We ran r2SCAN+U+rVV10 on manganese monochloride (#221) and found that its formation energy is -0.3 eV atom⁻¹.

When Ca9Sb2As4O2 (I4/m) is calculated with r2SCAN+rVV10, the formation energy is -1.7 eV atom⁻¹.